Computed values

| Crystal | Case | Functional | Remark | Solution energy of Nd taking up hexagonal Nd2O3 and giving off monoclinic HfO2 [eV per Nd] |
|---|---|---|---|---|
| free-standing (100) slab of polar orthorhombic (Pca21) Hf0.5Zr0.5O2 with 6 cation layers | c-axis polar, Hf and Zr planes alternating, (1×2) cell, no adsorbates, 2 Nd substituted for Hf and 1 O vacancy in each 51 Å² cell, dopants in the cation layer just below the surface at the face of lower vacuum level before doping | one-shot HSE06 on r2SCAN+rVV10 orbitals and geometries | not checked against measurements; the doped film is only metastable | 0.608 |